Calculated properties

[DD-RSH-CAM] zinc-blende BP (space group F-43m), interstitial N: distance from the N atom to its nearest neighbour, B (charge +1) = 1.40 Å, distance from the N atom to its nearest neighbour, B (charge -1) = 1.39 Å